Calculated properties

Crystal; Case; Theory; Remark; log10 k at 100 °C (high-pressure limit, k in cm³ molecule⁻¹ s⁻¹); log10 k at 200 °C (high-pressure limit, k in cm³ molecule⁻¹ s⁻¹); log10 k at 300 °C (high-pressure limit, k in cm³ molecule⁻¹ s⁻¹); log10 k at 400 °C (high-pressure limit, k in cm³ molecule⁻¹ s⁻¹)
the gas-phase reaction HF + Si(OSiH3)3 → H + SiF(OSiH3)3; "second reactant: a molecular model of an E′ centre, which is a threefold Si with an unpaired electron; surface modeled: silica"; transition-state theory with Eckart tunneling on ωB97M-V//ωB97X-D3(BJ); not checked against measurements; -21.0; -19.4; -18.3; -17.5